Calculated properties

According to HSE06, the barium manganese zirconium sulfide Ba2MnZrS6 [P21/c, monoclinic] has a computed E_g^dir of 0.13 eV.
According to HSE06, C13H9N3O6S2 [P-1, triclinic] has a computed E_g^dir of 2.41 eV and a computed electronic band gap E_g with SOC included of 2.38 eV.
According to HSE06, Cl4INaU [C2/m, monoclinic] has a computed E_g^dir of 3.00 eV.
According to HSE06, EuReH9 [P63/mmc] has a computed E_g^dir of 2.45 eV and a computed electronic band gap E_g with SOC included of 2.23 eV.
At the HSE06 level, the sodium thallium gallium fluoride NaTl2GaF6 [Fm-3m, cubic] shows a computed E_g^dir of 5.59 eV, a computed electronic band gap E_g with SOC included of 5.38 eV and a computed minimum direct band gap with spin-orbit coupling of 5.38 eV.
According to HSE06, LaOSe [I4/mmm, tetragonal] has a computed E_g^dir of 2.12 eV, a computed electronic band gap E_g with SOC included of 1.96 eV and a computed minimum direct band gap with spin-orbit coupling of 1.96 eV.
At the HSE06 level, Cu2Ge4O13Sc2 [P21/m, monoclinic] shows a computed E_g^dir of 4.44 eV.
According to HSE06, the mercury gold fluoride HgAu2F8 [P4/mcc, tetragonal] has a computed E_g^dir of 3.63 eV, a computed electronic band gap E_g with SOC included of 3.50 eV and a computed minimum direct band gap with spin-orbit coupling of 3.50 eV.